DFT results

Formula & System & Functional & Remark & Result \\
\hline
adsorbed CH$_3$CHCH$_2$ on θ-CuAl$_2$(101) with mixed Al/Cu termination & - & r2SCAN+rVV10//rev-vdW-DF2 & the same calculation in rev-vdW-DF2 missed its lab check on binding energies & harmonic Gibbs free energy of adsorption at 10 Pa and 200 °C 0.79 eV; harmonic Gibbs free energy of adsorption at 10 Pa and 300 °C 1.05 eV; harmonic Gibbs free energy of adsorption at 10 Pa and 400 °C 1.31 eV \\
interfacial diffusion of Sc at the Rh(111)/α-Al$_2$O$_3$(0001) coincidence interface with Al termination & matched at 3:1 surface cells, rotated by 30°, Al2O3 strained by -2.2% and -2.2% & DFT (PBEsol) & the same calculation in r2SCAN missed its lab check; an idealized interface; the cell's two interfaces act on each other across the thin layer & sum of migration energy along [$\bar{1}$01] and any defect formation energy 2.65 eV; sum of migration energy along [1$\bar{2}$1] and any defect formation energy 2.65 eV; activation energy difference relative to bulk diffusion, along the easiest direction -1.20 eV; activation energy of the triple product sδD_gb minus that of bulk diffusion (easiest direction) -2.54 eV \\
monoclinic-phase (001) HfO$_2$ on top of a-SiO$_2$ & O atom (bonded to 4 Hf at 2.16 to 2.30 Å; 3.1 Å from the defect's centre; 5.2 Å into the monoclinic HfO2 from the interface) at interstitial H (charge +1; 5.6 Å into the monoclinic HfO2 from the interface) in a stack & HSE06 ΔSCF & atoms' shifts narrowly missed their lab check; one small model of the interface & O 1s XPS chemical shift from the mean line inside the monoclinic HfO$_2$ layer of the defect-free stack 0.65 eV \\
reaction CH* → C* + H* on Al-terminated Ni$_2$Al$_3$(10$\bar{1}$1) & - & harmonic transition-state theory on r2SCAN+rVV10//rev-vdW-DF2 & the same calculation in rev-vdW-DF2 missed its lab check on barriers & log10 k$_f$(200 °C) in s⁻¹ -8.0; log10 k$_f$(300 °C) in s⁻¹ -4.3; log10 k$_f$(400 °C) in s⁻¹ -1.7; log10 of the reverse rate constant in s⁻¹ at 300 °C, per site at unit coverages -0.2 \\